DFT results

GAM gives Ti₃TaNb₂Mo₃Al₃ [Cmm2] an average volume per atom of 16.4 Å³ per atom.
GFN1-xTB (tight binding) gives zinc-blende SiGe [F-43m] ((110)-plane biaxial strain: -1.2%) a minimum optical phonon frequency ω_min at the Γ point (imaginary modes negative) of 336.7 cm⁻¹.
DFT-PBEsol predicts that Nb₄Co₃Ir [I4/mmm] has an average volume per atom of 14.2 Å³ per atom.
DFT-r2SCAN predicts that Zr₂Mo₃Ir [R-3m] ([11-20]–[1-100] shear strain: +3%) (remark: without LO-TO splitting) has an ω_max(Γ) of 297 cm⁻¹.